Simulation summary

[r2SCAN+rVV10] WMoS₃Se, freestanding sheet (remark: doubtful): electron affinity (EA) = 3.95 eV
[BEEF-vdW] ordered Sr₀.₂Ca₀.₈S in C2/m, (110) slab, 11.4 Å film: electron affinity (EA) = 3.12 eV
[HSE06] AsSeCl, freestanding sheet (remark: doubtful): electron affinity (EA) = 3.89 eV
[HSE06] BeZnTe₂ in Pna2₁, (010) slab, 4.1 Å film: electron affinity (EA) = 2.78 eV
[LDA] ZrGeSeTe₃ in Cmc2₁, freestanding sheet, 2 layers: electron affinity (EA) = 4.28 eV
[r2SCAN+D3(BJ)-ATM] YBr₃ (yttrium bromide) in R3̄, freestanding sheet, 4 layers: electron affinity (EA) = 3.35 eV
[HSE06] ordered Ba₀.₅Ca₀.₅O in Pnma, (010) slab, 7.3 Å film: electron affinity (EA) = 1.04 eV
[r²SCAN] Tl₂GeF₆ (thallium hexafluorogermanate) in Fm3̄m, (110) slab, 6.0 Å film: electron affinity (EA) = 2.66 eV
[PBEsol] NaSe in P63/mmc, (11-20) surface, 4.7 Å film: electron affinity (EA) = 2.69 eV
[r²SCAN] Sr₃GeO in Pnma, (001) slab, 3.5 Å film: electron affinity (EA) = 2.36 eV
[HISS] Sr₂Sc₂O₅ in C2/m, (010) slab, 8.2 Å film: electron affinity (EA) = 1.02 eV
[r2SCAN+D4] ordered Sr₀.₅Ca₀.₅O₂ in C2/m, (010) slab, 9.5 Å film: electron affinity (EA) = 1.16 eV
[LDA] Li₂HCl in R3̄m, (112̄0) slab, 8.3 Å film: electron affinity (EA) = 2.08 eV
[HSE06] BeCd2SeTe2 in Imm2, (010) surface, 4.3 Å film: electron affinity (EA) = 2.93 eV
[r²SCAN] CaTiF₆ (calcium hexafluorotitanate), (001) surface slab, about 8 Å thick, with H for the outermost F: electron affinity (EA) = 4.20 eV
[PBEsol] HfSe3, sheet: electron affinity (EA) = 5.07 eV
[r²SCAN] Ba2ThCu2Se5 in C2/m, (010) surface, 4.2 Å film: electron affinity (EA) = 2.54 eV
[LDA] InGaBP₃ in Cm, (010) slab, 9.1 Å film: electron affinity (EA) = 4.50 eV
[r2SCAN+rVV10] Pb₄SnS₃Se₂ in Cm, (010) slab, 8.4 Å film: electron affinity (EA) = 3.31 eV
[r²SCAN] MgCdZn₃Te₅ in Cm, (010) slab, 6.6 Å film: electron affinity (EA) = 3.47 eV
[HSE06+D3] ZrPt2S2Se4 in Cm, sheet, 4 layers (remark: doubtful): electron affinity (EA) = 4.79 eV
[TM] Li₂HfBr₆ in P3̄1m, freestanding sheet, 2 layers: electron affinity (EA) = 3.88 eV
[r²SCAN] beta-potassium borohydride, (001) slab, 13.0 Å film: electron affinity (EA) = 0.54 eV
[LDA] Cs₂InBiI₆ in R3̄, (101̄0) slab, 5.1 Å film: electron affinity (EA) = 4.21 eV
[MS1] ScSb₅Se₃Te₆ in Cm, freestanding sheet, 1 layer (remark: doubtful): electron affinity (EA) = 4.32 eV
[LDA] ZrSnSe₄ in P2/c, freestanding sheet, 2 layers: electron affinity (EA) = 5.80 eV
[PBEsol] AgPbSeF in P4/nmm, (100) slab, 4.1 Å film: electron affinity (EA) = 3.31 eV
[r²SCAN] RaI₄ in P1̄, (100) slab, 5.8 Å film: electron affinity (EA) = 4.26 eV
[r²SCAN] MgCN₂ (magnesium cyanamide), (112̄0) surface slab, about 8 Å thick, with Ba for the outermost Mg: electron affinity (EA) = 0.51 eV
[HSE06] Mg₂Zn₃Se₂Te₃ in R3m, (112̄0) slab, 4.3 Å film: electron affinity (EA) = 2.99 eV
[WC] InAl₂AsSb₂ in Imm2, (010) slab, 19.4 Å film: electron affinity (EA) = 4.09 eV
[PBEsol] CaAgAsO₄ in I4̄, (100) slab, 13.9 Å film: electron affinity (EA) = 4.11 eV